Compound, Space group, Case, Method, Remark, Result
Ca2N2S, "C2/c, No. 15", [010] axis strained uniaxially by +1.6%, DFT-LDA, -, cell volume per atom 16.5 Å³/atom
Pt3Pd3Ag3AlIn2, "Cmm2, No. 35", -, PET-OMat-S (machine-learned potential), -, frequency of the lowest Γ-point optical mode (negative values denote imaginary frequencies) 70.15 1/cm
Lu2PtAl3, R-3m, -, DFT-LDA, -, computed electronic band gap 0.00 eV
ScCu4Al, "F-43m, No. 216", -, HSE06 hybrid DFT, without LO-TO splitting, highest Γ-point phonon frequency 325 1/cm
Cd5S2Te3, "I-4m2, No. 119", -, DFT-LDA, -, cell volume per atom 29.2 Å³/atom
SrNbNO2, "Ima2, No. 46", -, HSE06 hybrid DFT, -, lattice parameter a 7.953 Å; b 5.758 Å; cell length c 5.834 Å; theoretical density 5.632 g/cm³; average nearest-neighbour interatomic distance 2.032 Å
SrCa2Si, "P4/mmm, No. 123", -, HSE06 hybrid DFT, doubtful, average DOS within approximately ±0.2 eV of the Fermi level 0.685 states/eV per atom
LuFe2Si2, "I4/mmm, No. 139", -, HSE06 hybrid DFT, without LO-TO splitting, highest Γ-point phonon frequency 462 1/cm
BaSr3O4, "Pm-3m, No. 221", P = 8 GPa, r2SCAN meta-GGA, -, cell volume per atom 17.0 Å³/atom
Si2S3O, "C2, No. 5", -, GAM, -, static dielectric constant 6.3
Tl2HSI, "P4mm, No. 99", -, r2SCAN meta-GGA, -, frequency of the lowest Γ-point optical mode (negative values denote imaginary frequencies) -49.50 1/cm; ε∞ (isotropic average) 5.786; polarization-averaged long-wavelength refractive index 2.405
Ni5GeSi, "P4/mmm, No. 123", -, DFT (PBEsol), -, B0 206 GPa